First-principles data

When Nd₃Ni₆Ga₂ (space group Im-3m) is calculated with r2SCAN meta-GGA, the shear modulus is 44.5 GPa, the Young's modulus (Y) is 116 GPa, the ν is 0.30, the ρ_calc is 8.42 g/cm³, the K is 97.7 GPa and the universal anisotropy factor AU is 0.56.
We ran r2SCAN+U on Sr₃NiNb₂O₉ (space group P-3m1) and found that its shear modulus is 86.0 GPa, its Young's modulus (Y) is 219 GPa, its ν is 0.27, its ρ_calc is 5.64 g/cm³, its K is 159 GPa and its universal anisotropy factor AU is 0.00.